- FePt2Ni (P4/mmm, No. 123), strained +6.75% in shear between [110] and [001]: EAM (force field) E(ε) − E(0) 15.88 meV/atom, τ 5.950 GPa
- Hg3TeSe2 (Cmc21, No. 36), ε_[001] = -3%, uniaxial: DFT-r2SCAN E(ε) − E(0) 5.139 meV/atom, uniaxial stress (+ tensile, − compressive) -1.684 GPa
- monoclinic BaBiO3 (C2/m), +1.5% uniaxial strain along [001]: DFT-r2SCAN E(ε) − E(0) 1.804 meV/atom, uniaxial stress (+ tensile, − compressive) 2.349 GPa
- HfWO5 (C2/m, No. 12), ε_[001] = -0.5%, uniaxial: AM05 E(ε) − E(0) 0.192 meV/atom, uniaxial stress (+ tensile, − compressive) -0.750 GPa
- rock-salt ZnO (Fm-3m), -1% uniaxial strain along [111]: rigid-ion Morse (force field) E(ε) − E(0) 0.861 meV/atom, uniaxial stress (+ tensile, − compressive) -3.029 GPa
- CsPbBr3 (Cmcm), +2% uniaxial strain along [100], other dimensions held: PET-OMat-S (machine-learned potential) E(ε) − E(0) 1.365 meV/atom, uniaxial stress (+ tensile, − compressive) 0.508 GPa
- NaLa2TaO6 (P21/c, No. 14), (100) plane strained biaxially by +1.6%: PET-OMat-S (machine-learned potential) E(ε) − E(0) 4.322 meV/atom, mean in-plane stress (negative in compression) 2.893 GPa
- α-bismuth trioxide, (001) plane strained biaxially by +4.5%, remaining dimensions unchanged: DFT-r2SCAN E(ε) − E(0) 21.09 meV/atom, mean in-plane stress (negative in compression) 4.129 GPa
- Cu6BiSbSe8 (Amm2), +1.2% biaxial strain in the (001) plane: PET-MAD-S 1.6 (machine-learned potential) E(ε) − E(0) 0.920 meV/atom, mean in-plane stress (negative in compression) 0.515 GPa
- Y5PAs4 (Immm, No. 71), (001) plane strained biaxially by +0.8%: PET-OMat-S (machine-learned potential) E(ε) − E(0) 1.468 meV/atom, mean in-plane stress (negative in compression) 1.193 GPa
- SrPtF6 (Fm-3m, No. 225), (001) plane strained biaxially by +1.5%: DFT-PBEsol E(ε) − E(0) 3.394 meV/atom, mean in-plane stress (negative in compression) 1.889 GPa
- Y4Zn3Ga (R-3m), +1.2% uniaxial strain along [1-100]: PET-OMat-S (machine-learned potential) E(ε) − E(0) 0.926 meV/atom, uniaxial stress (+ tensile, − compressive) 1.061 GPa